Compound; Symmetry; Theory; Result
Cs3CrH6; Fm-3m; r²SCAN + spin-orbit coupling; "orbital moment μL of Cr with magnetisation parallel to [1 1 −1] -0.018 μ_B; orbital moment μL of Cr with magnetisation parallel to [1 −1 0] -0.018 μ_B"
Ni2CoSe4; C2/m; r²SCAN + spin-orbit coupling; "orbital moment μL of Ni for spins parallel to [0.13 1 0.33] 0.048 μ_B; orbital moment μL of Co for spins parallel to [0.13 1 0.33] 0.062 μ_B; orbital moment μL of Ni for spins parallel to [0.18 −0.70 1] 0.051 μ_B; orbital moment μL of Co for spins parallel to [0.18 −0.70 1] 0.061 μ_B"
TaFe5; Cmmm; r²SCAN + spin-orbit coupling; "orbital magnetic moment of tantalum with spins along the b axis -0.026 μ_B; orbital moment per Ta atom (M ∥ a) -0.031 μ_B"
CrNi3Rh12; P4/mmm; r²SCAN + spin-orbit coupling; "orbital moment μL of Cr for spins parallel to the c axis 0.013 μ_B; orbital moment μL of Cr with magnetisation parallel to [110] 0.012 μ_B"
CrNi14Rh; Amm2; r²SCAN + spin-orbit coupling; "orbital magnetic moment of chromium with spins along the b axis -0.016 μ_B; orbital magnetic moment of rhodium with spins along the b axis 0.016 μ_B; orbital moment μL of Cr for spins parallel to the c axis 0.010 μ_B; orbital moment μL of Rh for spins parallel to the c axis -0.006 μ_B"
Ti5FeZn4; P4/mmm; r²SCAN + spin-orbit coupling; "orbital moment μL of Fe for spins parallel to the c axis 0.026 μ_B; orbital moment per Fe atom (M ∥ a) 0.026 μ_B"
Cr3FeP4; Pm; r²SCAN + spin-orbit coupling; orbital moment μL of Fe for spins parallel to [0.54 0 1] -0.001 μ_B
Rb2MnBrCl5; I4mm; r²SCAN + spin-orbit coupling; "orbital moment per Mn atom (M ∥ a) 0.014 μ_B; orbital moment per Br atom (M ∥ a) 0.019 μ_B"
Cr2Rh2N; R-3m; r²SCAN + spin-orbit coupling; "orbital moment μL of Cr for spins parallel to [0.50 1 0.05] 0.000 μ_B; orbital moment μL of Rh for spins parallel to [0.50 1 0.05] 0.014 μ_B; orbital moment per Cr atom (M ∥ a) 0.004 μ_B"
Mn3RhAl4; P2/m; r²SCAN + spin-orbit coupling; orbital moment μL of Rh for spins parallel to [1 0 0.41] 0.003 μ_B
La2MnGe3; Pmm2; r²SCAN + spin-orbit coupling; "orbital moment per Mn atom (M ∥ a) 0.015 μ_B; orbital magnetic moment of manganese with spins along the b axis 0.003 μ_B"
La2MnPd9; P4/mmm; r²SCAN + spin-orbit coupling; "orbital moment μL of Mn for spins parallel to the c axis 0.016 μ_B; orbital moment per Mn atom (M ∥ a) 0.015 μ_B"
Ni6PtCu5; Immm; r²SCAN + spin-orbit coupling; "orbital moment μL of Pt for spins parallel to the c axis 0.077 μ_B; orbital magnetic moment of platinum with spins along the b axis 0.070 μ_B"
Sc5Co4In; P4/mmm; r²SCAN + spin-orbit coupling; "orbital moment μL of In for spins parallel to the c axis -0.003 μ_B; orbital moment per In atom (M ∥ a) -0.002 μ_B"
NbCrFe; Imma; r²SCAN + spin-orbit coupling; "orbital moment μL of Nb with magnetisation parallel to [203] 0.003 μ_B; orbital moment μL of Cr with magnetisation parallel to [203] -0.022 μ_B; orbital moment μL of Fe with magnetisation parallel to [203] 0.042 μ_B; orbital magnetic moment of iron with spins along the b axis 0.042 μ_B"
MgMnPd6; P4/mmm; r²SCAN + spin-orbit coupling; "orbital moment μL of Mn for spins parallel to the c axis 0.014 μ_B; orbital moment per Mn atom (M ∥ a) 0.014 μ_B"